First-principles data

Within DFT-r2SCAN, an O atom (bonded to 2 In and 1 Ga; to 2 In, 1 Ga and 1 Zn without the defect; 3.16 Å from the defect) at an O vacancy holding one H (charge +1; as H on metal; the missing O was bonded to 1 In, 1 Ga and 2 Zn; nearest metals Zn at 1.7 Å, Zn at 1.8 Å, Ga at 2.1 Å, In at 3.0 Å and Zn at 3.2 Å) in amorphous InGaZnO4 (cooled at 3 K/ps) (remark: not checked against measurements; a learned potential made the glass; includes a lasting rearrangement of the glass; without the cell's charged background, about 0.2 eV higher per unit of positive charge; with the core hole its sign may differ) is found to have an initial-state O 1s binding-energy shift (relative to its element's mean in the defect-free film) of -0.17 eV and an initial-state O 1s binding-energy shift (relative to the same atom without the defect) of -0.21 eV.